[r²SCAN] zirconium monocarbide (space group Fm-3m, #225), Ag diffusing by the vacancy mechanism, substitutional on the C site, paired with V_C: magnetic moment of Ag in the lowest-energy state = 0 Bohr magnetons, ΔV_rel (ground state) = 17.3 Å3, minimum Ag-Zr distance in the ground state = 2.59 angstrom, minimum Ag-C distance in the ground state = 3.32 angstrom